DFT results

a free-standing (100) film of 4 cation layers cut from rock salt (Fm-3m) AlN, bare / HSE06 on r2SCAN+rVV10 geometries (remark: not checked against measurements; the k-mesh can miss a band edge) / electron affinity (from the bulk band edge, mean of both faces) -0.86 eV
ZrO2 (space group P42/nmc), interstitial Ag / r²SCAN (remark: this charge state isn't settled) / Bader charge of the Ag atom (defect charge +4) 1.05 e / Bader charge of the Ag atom (defect charge +3) 1.06 e
an isolated pair of neutral P and I atoms, lowest electronic state found, classical scattering by the repulsive part of the potential, by centre-of-mass energy / scalar-relativistic ωB97M-V (remark: not checked against measurements) / momentum-transfer cross section (at 100 eV) 4.53 Å² / momentum-transfer cross section (at 300 eV) 2.62 Å² / momentum-transfer cross section (at 1000 eV) 1.32 Å² / momentum-transfer cross section (at 3000 eV) 0.628 Å²
gallium nitride (GaN), P substitutional on N neighboring a F interstitial defect, in its lowest form at each charge / r²SCAN (remark: not checked against measurements) / transition level above valence band (+1/-1) 0.89 eV / pressure coefficient of the transition level's height above the valence band (+1/-1) 1 meV/GPa / pressure coefficient of the transition level's depth below the conduction band (+1/-1) 35 meV/GPa
bulk CaO (space group Fm-3m), etch reaction CaO(s) + 2 Hacac(g) → Ca(acac)2(g) + H2O(g) / r2SCAN+rVV10 / overall reaction energy per atom removed 0.27 eV
reaction SiH3I* → SiH2I* + H* on Si-terminated ZrSi2(021) (axes c < a < b) / rev-vdW-DF2 / Si-H distance in the transition state (breaking bond) 1.81 Å / magnitude of the transition state's imaginary frequency (rigid slab) 321 cm-1 / net Bader charge on the adsorbate in the transition state -0.45 e / zero-point correction to the forward barrier -0.09 eV
gaseous Ru(O)H, name: hydridooxoruthenium / ωB97M-V//ωB97X-D3(BJ) (remark: not checked against measurements) / vertical ionization energy 9.06 eV / vertical electron affinity 1.31 eV
amorphous In-Ga-Zn oxide (In:Ga:Zn = 1:1:4), O atom (of those within 4 Å) whose 1s level changes most at an O vacancy holding one H (charge +1) / r2SCAN ΔSCF (remark: not checked against measurements; a learned potential made the glass; without the cell's charged background, about 0.2 eV higher per unit of positive charge; some sites include a lasting rearrangement of the glass) / core-level O 1s binding-energy shift (relative to its element's mean in the defect-free film, mean over 12 sites) 0.23 eV / core-level O 1s binding-energy shift (relative to its element's mean in the defect-free film, lowest of 12 sites) -0.80 eV / core-level O 1s binding-energy shift (relative to its element's mean in the defect-free film, highest of 12 sites) 0.76 eV / core-level O 1s binding-energy shift (relative to its element's mean in the defect-free film, mean over the 3 sites where it's bonded to 1 Ga and 3 Zn) 0.22 eV / core-level O 1s binding-energy shift (relative to its element's mean in the defect-free film, mean over the 3 sites where it's bonded to 2 In and 2 Zn) 0.45 eV / core-level O 1s binding-energy shift (relative to its element's mean in the defect-free film, mean over the 3 sites where it's bonded to 4 Zn) 0.22 eV